Calculated properties

| formula | space group | system | method | remark | defect formation energy [eV] |
|---|---|---|---|---|---|
| tetragonal O3PbTi | - | neutral O vacancy defect (next to 2 Ti), pure-element reservoirs, 30-atom supercell | DFT-PBEsol | - | 4.9 |
| GaInO6Sc2 | Cm, monoclinic | neutral O vacancy defect (next to 2 Ga), pure-element reservoirs, 30-atom supercell | DFT-PBE | - | 4.4 |
| AuSn2 | Fm-3m, cubic | neutral Au vacancy defect, 24-atom cell, Sn-rich growth conditions | DFT-PBEsol | - | 0.3 |
| Br2Pb | P3m1, trigonal | neutral native Pb interstitial, 36-atom cell, Br-rich growth conditions | PET-OMat-S (machine-learned potential) | doubtful: it includes the strain energy of another functional's geometry | 4.9 |
| CdHgTe2 | P3m1 | neutral Cd vacancy, 36-atom cell, from the pure elements | DFT-PBE | doubtful: it includes the strain energy of another functional's geometry | 1.6 |
| rhombohedral In2S4Zn | R3m, rhombohedral | neutral S vacancy defect (next to 3 In and 1 Zn), pure-element reservoirs, 28-atom supercell | PET-OMat-S (machine-learned potential) | doubtful: it includes the strain energy of another functional's geometry | 1.5 |
| AsGa2P | P3m1, trigonal | neutral Ga vacancy defect (site 5 of 6), pure-element reservoirs, 36-atom supercell | DFT-PBE | doubtful: it includes the strain energy of another functional's geometry | 3.8 |
| Al2Cu3Ni3 | P-4m2, tetragonal | neutral Al vacancy defect, pure-element reservoirs, 32-atom supercell | DFT-PBEsol | - | 3.0 |
| C | Fd-3m | neutral C interstitial, 54-atom cell, from the pure elements | AIREBO (force field) | - | 12.2 |
| KBe2BO3F2 | R32 | neutral O interstitial, 36-atom cell, from the pure elements | DFT-r2SCAN | - | 2.3 |
| AlInSb2 | P3m1, trigonal | neutral native In interstitial, pure-element reservoirs, 36-atom supercell | DFT-PBEsol | doubtful | 1.2 |
| 6R-CaGe2 | R-3m, rhombohedral | neutral Ca vacancy defect, 24-atom cell, Ca-rich growth conditions | DFT-PBEsol | doubtful | 2.6 |
| ZnAl2Se4 | I-4 | neutral Al vacancy (site 1 of 2), 35-atom cell, from the pure elements | r2SCAN+D4 | doubtful: it includes the strain energy of another functional's geometry | 4.5 |
| ZrTaSi2 | R-3m | neutral Si vacancy, 28-atom cell, from the pure elements | DFT-r2SCAN | - | 1.6 |
| Cd3Se2Te2Zn | P3m1, trigonal | neutral Te-on-Se antisite defect (next to 3 Cd and 1 Zn), pure-element reservoirs, 32-atom supercell | DFT-r2SCAN | - | 0.5 |
| Al7Ni | P-1, triclinic | neutral Al vacancy defect (next to 11 Al and 1 Ni), 32-atom cell, Al-rich growth conditions | DFT-r2SCAN | - | 0.6 |